pristine TiN(100), tetrakis(dimethylamido)hafnium adsorbed on a full inhibitor layer of aniline (bound by aniline → C6H6N* + ½ H2; 4.5 per nm²), 1.78 nm² cell / optB88-vdW//r2SCAN+rVV10 (remark: not checked against measurements; its electronic state is in doubt) / adsorption energy of the intact molecule, negative when bound: -0.86 eV
a-TiO<sub>2</sub> with an OH site density of 4.1 sites/nm², tricarbonyl(cycloheptatriene)molybdenum adsorbed, 1.46 nm² cell / ωB97M-V//r2SCAN+rVV10 (remark: not checked against measurements; one patch of a glass that a learned potential made) / adsorption energy of the intact molecule, negative when bound: -1.10 eV
bare Pt(111), bis(cyclopentadienyl)ruthenium adsorbed, 1.07 nm² cell / r2SCAN+rVV10 (remark: crowded by its periodic images; its electronic state is in doubt; the adsorbed molecule has a nearly broken bond) / adsorption energy of the intact molecule, negative when bound: -2.29 eV
amorphous SiO2 with 4.1 OH per nm², H2 adsorbed on a full inhibitor layer of HCOOH (bound by HCOOH + OH* → CHO2* + H2O; 4.1 per nm²), 1.45 nm² cell / ωB97M-V//r2SCAN+rVV10 (remark: r2SCAN+rVV10 missed its lab check on layers' densities and losses; one patch of a glass that a learned potential made; the slab has a lower form) / adsorption energy of the intact molecule, negative when bound: -0.10 eV
bare Ru(0001), 3-hexyne adsorbed, 1.01 nm² cell / optB88-vdW//r2SCAN+rVV10 (remark: not checked against measurements) / adsorption energy of the intact molecule, negative when bound: -3.04 eV
bare C54-TiSi<sub>2</sub>(001) slab, tricarbonyl(2,3-dimethylbutadiene)ruthenium adsorbed, 1.57 nm² cell / r2SCAN+rVV10 (remark: not checked against measurements; the slab has a lower form) / adsorption energy of the intact molecule, negative when bound: -3.18 eV
hydroxylated monoclinic ZrO2(-111), with 4.5 bridging OH per nm², tricarbonyl(trimethylenemethane)ruthenium adsorbed on a full inhibitor layer of (dimethylamino)trimethylsilane (bound by SiMe3(NMe2) + H* → SiC3H9* + C2H7N; 3.0 per nm²), less one molecule per cell,, 1.33 nm² cell / optB88-vdW//r2SCAN+rVV10 (remark: not checked against measurements) / adsorption energy of the intact molecule, negative when bound: -0.98 eV
a-HfO<sub>2</sub> with an OH site density of 6.7 sites/nm², H2O adsorbed on a full inhibitor layer of CF3COOH (bound by CF3COOH + OH* → C2O2F3* + H2O; 4.2 per nm²), 1.19 nm² cell / optB88-vdW//r2SCAN+rVV10 (remark: r2SCAN+rVV10 missed its lab check on layers' densities and losses; one patch of a glass that a learned potential made) / adsorption energy of the intact molecule, negative when bound: -1.19 eV
clean copper (111) surface, methoxo(methyl)bis(methylcyclopentadienyl)hafnium adsorbed on a full inhibitor layer of ethanol (bound by EtOH → C2H5O* + ½ H2; 4.7 per nm²), less one molecule per cell,, 1.48 nm² cell / r2SCAN+rVV10 (remark: not checked against measurements; the inhibitors move aside, over an unknown barrier) / adsorption energy of the intact molecule, negative when bound: -0.95 eV
a-Al<sub>2</sub>O<sub>3</sub> with an OH site density of 7.2 sites/nm², MoCl5 adsorbed on a full inhibitor layer of (dimethylamino)trimethylsilane (bound by SiMe3(NMe2) + H* → SiC3H9* + C2H7N; 2.7 per nm²), less one molecule per cell,, 1.11 nm² cell / HSE06-D3(BJ)//r2SCAN+rVV10 (remark: not checked against measurements; one patch of a glass that a learned potential made; the slab has a lower form) / adsorption energy of the intact molecule, negative when bound: -1.56 eV
clean tungsten (110) surface, HfI4 adsorbed on a full inhibitor layer of butylphosphonic acid (bound by BuPO3H2 → PC4H10O3* + ½ H2; 5.4 per nm²), 1.48 nm² cell / rev-vdW-DF2//r2SCAN+rVV10 (remark: not checked against measurements) / adsorption energy of the intact molecule, negative when bound: -0.57 eV
amorphous Si<sub>3</sub>N<sub>4</sub> with 4.3 NH<sub>2</sub> and 4.3 NH per 100 Å² of surface, bis(ethylcyclopentadienyl)ruthenium adsorbed on a full inhibitor layer of hexafluoroacetylacetone (enol) (bound by Hhfac + NH2* → C5HO2F6* + NH3; 1.7 per nm²), 1.16 nm² cell / HSE06-D3(BJ)//r2SCAN+rVV10 (remark: not checked against measurements; one patch of a glass that a learned potential made; the slab has a lower form) / adsorption energy of the intact molecule, negative when bound: -0.58 eV